Computed values

compound & space group & method & remark & formation energy from the elements [eV atom⁻¹] \\
\hline
Mg4 Si1 Sn1 & P4/mmm & DFT-LDA & - & -0.12 \\
RbNaS & P-6m2 & r²SCAN & - & -1.18 \\
TiNbCAs & P-6m2 & r²SCAN & - & -0.95 \\
Li4 O6 Sn1 Ti1 & C2/m & RPA@r2SCAN & - & -2.43 \\
SrCaI2Br2 & P-1 & DFT-LDA & doubtful: it includes the strain energy of another functional's geometry & -2.19 \\
Ag2 Ga1 In1 Se4 & I$\bar{4}$2m & DFT-LDA & - & -0.36 \\
Ag3 Ca2 Sn1 & R$\bar{3}$m & GGA-PBEsol & - & -0.39 \\
Mg2Sn2P3As & C2 & DFT-LDA & - & -0.27 \\